compound	space group	case	theory	result	experimental value
tetragonal NpS₂	P4/nmm, tetragonal	Sb-for-S substitution (Sb_S) (5-fold site), dopant: Sb, 12.5%	DFT (PBEsol)	unit cell dimension a 4.007 Å; cell length c 7.368 Å; mean dopant–neighbour distance over the 5 closest atoms 2.965 Å; relative change in volume per atom 6.684 %	-
InGaO₃ II	-	Ca-for-In substitution (Ca_In), on 1 of 6 sublattice sites	r2SCAN meta-GGA	unit cell dimension a 3.357 Å; cell length c 12.02 Å; mean dopant–neighbour distance over the 6 closest atoms 2.342 Å; relative change in volume per atom 1.282 %	-
tetragonal ScNi₂Ag	P4/mmm, tetragonal	Lu-for-Sc substitution (Lu_Sc), dopant: Lu, 25%	r2SCAN meta-GGA	unit cell dimension a 3.999 Å; cell length c 3.591 Å; mean dopant–neighbour distance over the 12 closest atoms 2.766 Å; relative change in volume per atom 1.752 %	-
tetragonal Zr₂Ir₂CoNiAl₂	P-4m2, tetragonal	Cu-for-Ni substitution (Cu_Ni), on 1 of 4 sublattice sites	r2SCAN meta-GGA	unit cell dimension a 4.410 Å; cell length c 6.247 Å; mean dopant–neighbour distance over the 8 closest atoms 2.715 Å; relative change in volume per atom 0.381 %	-
monoclinic silica	C2/m, monoclinic	Pd-for-Si substitution (Pd_Si) (site 1 of 2), on 1 of 12 sublattice sites	r2SCAN meta-GGA	unit cell dimension a 12.16 Å; b 8.614 Å; cell length c 4.960 Å; mean dopant–neighbour distance over the 4 closest atoms 1.921 Å; relative change in volume per atom 2.254 %	-
Ta₃AlC₂ MAX phase	-	Hf-for-Ta substitution (Hf_Ta) (3-fold site), dopant: Hf, 16.7%	r2SCAN meta-GGA	unit cell dimension a 3.128 Å; cell length c 19.16 Å; mean dopant–neighbour distance over the 3 closest atoms 2.217 Å; relative change in volume per atom 2.427 %	-
monoclinic In₇P₅Sb₂	Cm, monoclinic	Fe-for-In substitution (Fe_In) (site 6 of 7), on 1 of 21 sublattice sites	r2SCAN meta-GGA	unit cell dimension a 7.379 Å; b 4.262 Å; cell length c 24.89 Å; mean dopant–neighbour distance over the 4 closest atoms 2.479 Å; relative change in volume per atom -1.766 %	-
Ba2CaMnO6	Fm-3m	Fe substituting for Mn, 1 in 4	DFT (PBEsol)	unit cell dimension a 8.139 Å; mean dopant–neighbour distance over the 6 closest atoms 1.848 Å; relative change in volume per atom 0.149 %	-
orthorhombic MgPd₂Au₅	Pbam, orthorhombic	Zn-for-Au substitution (Zn_Au) (site 3 of 3), on 1 of 20 sublattice sites	r2SCAN meta-GGA	unit cell dimension a 5.706 Å; b 11.41 Å; cell length c 4.071 Å; mean dopant–neighbour distance over the 12 closest atoms 2.827 Å; relative change in volume per atom -0.614 %	-
monoclinic Sc₄Al₃N₇	C2/m, monoclinic	-	r2SCAN meta-GGA	unit cell dimension a 13.48 Å; b 3.036 Å; cell length c 7.481 Å	-
Cu3Au-type MnNi₃	-	-	r2SCAN meta-GGA	unit cell dimension a 3.550 Å; volumetric mass density 8.572 g/cm3; avg. NN distance rNN 2.510 Å; average distance between Mn and its 12 nearest neighbours 2.510 Å	a = 3.59 Å (L1_2)
tetragonal ScRu₄Sn₃	I4/mmm, tetragonal	-	r2SCAN meta-GGA	unit cell dimension a 4.514 Å; cell length c 12.75 Å	-
trigonal Al₈AsSb₇	P3m1, trigonal	B-for-Al substitution (B_Al) (site 6 of 8), on 1 of 32 sublattice sites	r2SCAN meta-GGA	unit cell dimension a 4.294 Å; cell length c 28.30 Å; mean dopant–neighbour distance over the 4 closest atoms 2.345 Å; relative change in volume per atom -1.301 %	-
orthorhombic strontium stannate	Imma, orthorhombic	Mo-for-Sn substitution (Mo_Sn), on 1 of 8 sublattice sites	HSE06 hybrid DFT	unit cell dimension a 5.692 Å; b 8.056 Å; cell length c 5.732 Å; mean dopant–neighbour distance over the 6 closest atoms 2.031 Å; relative change in volume per atom -0.410 %	-
trigonal MoAlN₂	P3m1, trigonal	-	r2SCAN meta-GGA	unit cell dimension a 2.993 Å; cell length c 5.733 Å	-
triclinic Ta₂WSnS₈	P1, triclinic	-	rVV10	unit cell dimension a 3.405 Å; b 5.989 Å; cell length c 12.62 Å	-
monoclinic vanadium pentoxide	C2/m, monoclinic	Cl-for-O substitution (Cl_O) (3-fold site), on 1 of 20 sublattice sites	r2SCAN meta-GGA	unit cell dimension a 11.41 Å; b 3.639 Å; cell length c 4.553 Å; mean dopant–neighbour distance over the 3 closest atoms 2.427 Å; relative change in volume per atom 5.887 %	-
tetragonal Ti₂ZnSn	I4/mmm, tetragonal	-	r2SCAN meta-GGA	unit cell dimension a 4.055 Å; cell length c 8.281 Å; volumetric mass density 6.826 g/cm3; avg. NN distance rNN 2.867 Å; shortest interatomic distance 2.867 Å	-
monoclinic Zr₂S₃Se	C2/m, monoclinic	-	HSE06+D3	unit cell dimension a 16.16 Å; b 3.694 Å; cell length c 12.77 Å; volumetric mass density 4.023 g/cm3; avg. NN distance rNN 2.566 Å; interaxial angle β in the conventional cell 129.2 °	-
orthorhombic TaWSi	Ima2, orthorhombic	-	r2SCAN meta-GGA	unit cell dimension a 5.004 Å; b 6.042 Å; cell length c 6.048 Å; volumetric mass density 14.27 g/cm3; avg. NN distance rNN 2.556 Å; shortest interatomic distance 2.502 Å	-
monoclinic Mg₂NiBr₆	C2/m, monoclinic	-	HSE06+D3	unit cell dimension a 14.43 Å; b 3.774 Å; cell length c 9.164 Å; volumetric mass density 4.093 g/cm3; avg. NN distance rNN 2.609 Å; interaxial angle β in the conventional cell 107.5 °	-
MgTiNb2O8	C2	Ge substituting for Nb (8-fold site), 1 in 4	r2SCAN meta-GGA	unit cell dimension a 6.330 Å; b 11.22 Å; cell length c 4.847 Å; mean dopant–neighbour distance over the 8 closest atoms 2.208 Å; relative change in volume per atom 3.168 %	-
cubic gold	Fm-3m, cubic	-	DFT (PBEsol)	unit cell dimension a 4.082 Å	a = 4.07 Å (fcc, 298 K)
tetragonal TlCuS	P4/nmm, tetragonal	Zn-for-Cu substitution (Zn_Cu), on 1 of 8 sublattice sites	r²SCAN+rVV10	unit cell dimension a 3.828 Å; cell length c 8.334 Å; mean dopant–neighbour distance over the 4 closest atoms 2.360 Å; relative change in volume per atom -0.527 %	-